DFT results

Within r²SCAN, V3MoRh2 (space group No. 65) is found to have a N_3d(E_F) of V in states/(eV·V atom) of 1.58, a N_4d(E_F) of Mo in states/(eV·Mo atom) of 0.24 and a N_4d(E_F) of Rh in states/(eV·Rh atom) of 0.70.
Within r²SCAN, Y4Rh2Zn5 (space group P2/m) is found to have a N_4d(E_F) of Y in states/(eV·Y atom) of 0.93, a N_4d(E_F) of Rh in states/(eV·Rh atom) of 0.37 and a N_3d(E_F) of Zn in states/(eV·Zn atom) of 0.010.
Ca4MgRh (space group C2/c) was studied in r²SCAN, where its N_3d(E_F) of Ca in states/(eV·Ca atom) equals 0.50 and its N_4d(E_F) of Rh in states/(eV·Rh atom) equals 0.20.
Within r²SCAN, GdOs2GeSi (space group No. 107) is found to have a N_5d(E_F) of Gd in states/(eV·Gd atom) of 0.55, a N_4f(E_F) of Gd in states/(eV·Gd atom) of 0.038, a N_5d(E_F) of Os in states/(eV·Os atom) of 0.80, a N_4s(E_F) of Ge in states/(eV·Ge atom) of 0.025, a N_4p(E_F) of Ge in states/(eV·Ge atom) of 0.16 and a N_3p(E_F) of Si in states/(eV·Si atom) of 0.13.
RbCuAm2S4 (space group No. 63) was studied in r²SCAN, where its N_3d(E_F) of Cu in states/(eV·Cu atom) equals 0.28, its N_6d(E_F) of Am in states/(eV·Am atom) equals 0.080, its N_5f(E_F) of Am in states/(eV·Am atom) equals 1.60 and its N_3p(E_F) of S in states/(eV·S atom) equals 0.27.
Mn4Ni2GeSi (space group No. 115) was studied in r²SCAN, where its N_3d(E_F) of Mn in states/(eV·Mn atom) equals 0.45, its N_3d(E_F) of Ni in states/(eV·Ni atom) equals 0.48, its N_4s(E_F) of Ge in states/(eV·Ge atom) equals 0.017, its N_4p(E_F) of Ge in states/(eV·Ge atom) equals 0.15 and its N_3p(E_F) of Si in states/(eV·Si atom) equals 0.27.
Ti5Ir4Ga (space group No. 123) was studied in r²SCAN, where its N_3d(E_F) of Ti in states/(eV·Ti atom) equals 1.26, its N_5d(E_F) of Ir in states/(eV·Ir atom) equals 0.61, its N_4s(E_F) of Ga in states/(eV·Ga atom) equals 0.017 and its N_4p(E_F) of Ga in states/(eV·Ga atom) equals 0.097.
Within r²SCAN, Ce2Sc2Si2C (space group I4/mmm) is found to have a N_5d(E_F) of Ce in states/(eV·Ce atom) of 0.17, a N_4f(E_F) of Ce in states/(eV·Ce atom) of 0.94, a N_3d(E_F) of Sc in states/(eV·Sc atom) of 0.058, a N_3p(E_F) of Si in states/(eV·Si atom) of 0.057 and a N_2p(E_F) of C in states/(eV·C atom) of 0.036.